Within r2SCAN, YMoSi in Pnma, no. 62 is found to have an elastic modulus c11 of 230 GPa, an elastic modulus c12 of 105 GPa, an elastic modulus c13 of 63.4 GPa, an elastic modulus c22 of 165 GPa, an elastic modulus c23 of 79.7 GPa and an elastic modulus c33 of 219 GPa.
Within r2SCAN, YGeF7 in P21/c, no. 14 is found to have an elastic modulus c44 of 66.2 GPa, an elastic modulus c55 of 54.5 GPa, an elastic modulus c66 of 49.2 GPa, an elastic modulus c15 of 19.3 GPa, an elastic modulus c25 of -19.7 GPa and an elastic modulus c35 of 2.8 GPa.
Within r2SCAN+rVV10, VSbS4 in C2/m, no. 12 is found to have an elastic modulus c11 of 40.2 GPa, an elastic modulus c12 of 12.5 GPa, an elastic modulus c13 of 36.2 GPa, an elastic modulus c22 of 143 GPa, an elastic modulus c23 of 29.7 GPa and an elastic modulus c33 of 111 GPa.
Within r2SCAN+rVV10, C10H10CoN4O4 in P21/c, no. 14 is found to have an elastic modulus c11 of 62.8 GPa, an elastic modulus c12 of 21.9 GPa, an elastic modulus c13 of 41.3 GPa, an elastic modulus c22 of 62.6 GPa, an elastic modulus c23 of 26.8 GPa and an elastic modulus c33 of 62.0 GPa.
V6CoPd in Pm-3 was studied in r2SCAN, where its elastic modulus c11 equals 395 GPa, its elastic modulus c12 equals 119 GPa and its elastic modulus c44 equals 81.4 GPa.
PuOBr in P4/nmm was studied in r2SCAN, where its elastic modulus c11 equals 122 GPa, its elastic modulus c12 equals 33.3 GPa, its elastic modulus c13 equals 16.3 GPa, its elastic modulus c33 equals 14.8 GPa, its elastic modulus c44 equals 17.2 GPa and its elastic modulus c66 equals 45.1 GPa.
Within r2SCAN, dicalcium ruthenate (Ca2RuO4) in I4/mmm, no. 139 is found to have an elastic modulus c11 of 348 GPa, an elastic modulus c12 of 53.8 GPa, an elastic modulus c13 of 92.5 GPa, an elastic modulus c33 of 279 GPa, an elastic modulus c44 of 68.2 GPa and an elastic modulus c66 of 40.4 GPa.
Within r2SCAN, PdPtTeO6 in P-31c, no. 163 is found to have an elastic modulus c11 of 313 GPa, an elastic modulus c12 of 146 GPa, an elastic modulus c13 of 93.4 GPa, an elastic modulus c33 of 150 GPa, an elastic modulus c44 of 61.2 GPa and an elastic modulus c15 of -1.4 GPa.
Within r2SCAN+U, CuTi3Sn2(PO4)6 in P1 is found to have an elastic modulus c24 of -2.0 GPa, an elastic modulus c25 of 3.5 GPa, an elastic modulus c26 of 2.7 GPa, an elastic modulus c34 of -3.1 GPa, an elastic modulus c35 of 2.7 GPa and an elastic modulus c36 of -1.9 GPa.
La11Ni4In9 in Cmmm was studied in r2SCAN, where its elastic modulus c11 equals 95.3 GPa, its elastic modulus c12 equals 31.3 GPa, its elastic modulus c13 equals 41.2 GPa, its elastic modulus c22 equals 85.4 GPa, its elastic modulus c23 equals 42.8 GPa and its elastic modulus c33 equals 77.5 GPa.
La2Ir4GaSb3 in P-4m2, no. 115 was studied in r2SCAN, where its elastic modulus c11 equals 205 GPa, its elastic modulus c12 equals 96.5 GPa, its elastic modulus c13 equals 126 GPa, its elastic modulus c33 equals 219 GPa, its elastic modulus c44 equals 55.0 GPa and its elastic modulus c66 equals 44.8 GPa.
VMoGe4 in C2/m, no. 12 was studied in r2SCAN, where its elastic modulus c46 equals -0.9 GPa.
Within r2SCAN, Ca3CuGa3Si2 in P-62m, no. 189 is found to have an elastic modulus c11 of 110 GPa, an elastic modulus c12 of 41.6 GPa, an elastic modulus c13 of 33.3 GPa, an elastic modulus c33 of 140 GPa and an elastic modulus c44 of 59.8 GPa.
V2Pd6Pt in C2/m, no. 12 was studied in r2SCAN, where its elastic modulus c44 equals 111 GPa, its elastic modulus c55 equals 98.1 GPa, its elastic modulus c66 equals 111 GPa, its elastic modulus c15 equals -4.0 GPa, its elastic modulus c25 equals 7.5 GPa and its elastic modulus c35 equals 0.5 GPa.
Sr4Zn6F19 in I23, no. 197 was studied in r2SCAN, where its elastic modulus c11 equals 115 GPa, its elastic modulus c12 equals 43.7 GPa and its elastic modulus c44 equals 26.8 GPa.
Within r2SCAN+rVV10, C20H18CdN2O10 in P-1 is found to have an elastic modulus c11 of 51.1 GPa, an elastic modulus c12 of 19.4 GPa, an elastic modulus c13 of 21.9 GPa, an elastic modulus c22 of 35.0 GPa, an elastic modulus c23 of 10.2 GPa and an elastic modulus c33 of 39.4 GPa.